Computed values

Q: What does DFT (r2SCAN) give for zinc interstitial at the P-core 30-degree Shockley partial in aluminum phosphide in No. 216 (Burgers vector 1/6⟨112⟩, line along ⟨110⟩, glide plane (111), core structure: glide set, with its core atoms paired along the line, one defect per 15.5 Å of line)?
A: The d<sub>min</sub>(Zn–X) in bulk, X = any neighboring atom, charge state +2 is 2.39 Å and the q_Löwdin(Zn), bulk, defect charge +2 is 1.43 e.